DFT results

Cu2PtMn (100) surface [I4/mmm], d_slab = 7.4 Å by HSE06 hybrid DFT -> total magnetic moment per atom 1.18 μ_B/atom
Ir8Fe3 [C2/m] by DFT (PBEsol) -> total magnetic moment per atom 0.63 μ_B/atom
Au2MnMg, (110) slab, approximately 9 Å thick, with Zn on the outermost Mg sites by r2SCAN meta-GGA -> total magnetic moment per atom 1.14 μ_B/atom
Ti4NbGa3 [I4/mcm] by DFT (PBEsol) -> total magnetic moment per atom 0.11 μ_B/atom
Sc4Ru3Co [I4/mmm], (100) surface, 6.7 Å film by HSE06 hybrid DFT -> total magnetic moment per atom 0.19 μ_B/atom
HfFePtAl [F-43m] by mBEEF -> total magnetic moment per atom 0.25 μ_B/atom
Ni3Pt2Fe2 (101) surface [I4/mmm], d_slab = 7.8 Å by BEEF-vdW -> total magnetic moment per atom 1.18 μ_B/atom
AlCuCo (100) surface [P21/m], d_slab = 11.5 Å by HSE06 hybrid DFT -> total magnetic moment per atom 0.59 μ_B/atom
Ni2P2O7 (110) surface [C2/m], d_slab = 14.9 Å by r2SCAN meta-GGA (remark: not the ground state) -> total magnetic moment per atom 0.36 μ_B/atom
Ru2CoNi3 [P3m1], (11-20) surface, 5.2 Å film by DFT (PBEsol) -> total magnetic moment per atom 0.55 μ_B/atom
Fe4MoV5 (110) surface [P4/mmm], d_slab = 6.2 Å by r2SCAN meta-GGA (remark: doubtful) -> total magnetic moment per atom 0.08 μ_B/atom
Al2NiCo5 [Amm2] by DFT (PBEsol) -> total magnetic moment per atom 0.79 μ_B/atom
NiMn2Cr (110) surface [Fm-3m], d_slab = 4.0 Å by DFT (PBEsol) (remark: doubtful) -> total magnetic moment per atom 1.06 μ_B/atom
ReKCl4F2 [I4/mmm] by DFT (PBEsol) -> total magnetic moment per atom 0.25 μ_B/atom
PdCrP, (10-10) slab, approximately 11 Å thick, with W on the outermost Cr sites by r2SCAN meta-GGA -> total magnetic moment per atom 0.63 μ_B/atom
Al2Mn (010) surface [Fddd], d_slab = 3.9 Å by r2SCAN meta-GGA -> total magnetic moment per atom 1.26 μ_B/atom
NpOI [P4/nmm] by rMS-RPBEl -> total magnetic moment per atom 1.33 μ_B/atom
Li2MnTeO6 [C2], (100) surface, 9.5 Å film by HSE06 hybrid DFT -> total magnetic moment per atom 0.30 μ_B/atom
CrCuBaAs2 [I-4m2] by HISS -> total magnetic moment per atom 0.60 μ_B/atom
MoYO3 (001) surface [Pnma], d_slab = 10.4 Å by HSE06 hybrid DFT (remark: not the ground state) -> total magnetic moment per atom 0.60 μ_B/atom
AuFeSb4 (010) surface [P21/c], d_slab = 6.4 Å by r2SCAN meta-GGA -> total magnetic moment per atom 0.20 μ_B/atom
Mn2Sn3O8 [C2/m], (110) surface, 10.5 Å film by HSE12s -> total magnetic moment per atom 0.77 μ_B/atom
GaNiSi2O6 [R3] by optB86b-vdW+SOC -> total magnetic moment per atom 0.12 μ_B/atom
Ir3Mn (11-20) surface [P-6m2], d_slab = 8.0 Å by DFT (PBEsol) (remark: doubtful) -> total magnetic moment per atom 0.32 μ_B/atom
Fe4Rh5Cu [P4/mmm], (101) surface, 8.8 Å film by DFT (PBEsol) -> total magnetic moment per atom 1.77 μ_B/atom
Pd3CoFe2 (110) surface [P4/mmm], d_slab = 3.7 Å by HSE06 hybrid DFT (remark: doubtful: the cells may be in different spin or electronic states, so their differences needn't come from the stated change) -> total magnetic moment per atom 1.63 μ_B/atom
MnAu8Cu2 [C2/m], (001) surface, 12.1 Å film by r2SCAN meta-GGA -> total magnetic moment per atom 0.41 μ_B/atom
MnMg2I6 [P-31m] by SCAN+rVV10 -> total magnetic moment per atom 0.56 μ_B/atom
CuFeO [P4/nmm], nanosheet, 2-layer-thick film by rVV10 (remark: not the ground state) -> total magnetic moment per atom 1.08 μ_B/atom
Ga5Mn2 (100) surface [P4/mbm], d_slab = 4.3 Å by DFT (PBEsol) -> total magnetic moment per atom 0.52 μ_B/atom
EuSeS [Cm] by PBEsol+SOC -> total magnetic moment per atom 1.99 μ_B/atom
CoFe4Zr5 (110) surface [P4/mmm], d_slab = 8.9 Å by DFT (PBEsol) -> total magnetic moment per atom 0.12 μ_B/atom